Q: What does rev-vdW-DF2 give for the band of the rock of CH3 bonded to N (mixed with the antisymmetric N-C stretch of CH3 bonded to N; the 3rd highest in wavenumber of 3 such; 2 modes per cell) at the reacting site after the step Hf-O-H* + Hf(NMe2)4 → Hf-O-Hf(NMe2)3* + HNMe2 (earlier: HfCl4 binds at O-H and loses Cl as HCl, then H2O replaces the grafted group's Cl with OH, releasing HCl (three times)) on Q³ α-cristobalite SiO₂(101) surface (4.9 SiOH nm⁻²) (1.6 nm² surface cell) (remark: not checked against measurements; the product may have lower forms)?
A: The infrared intensity (per cell, field normal to the surface) is 6.6 km/mol.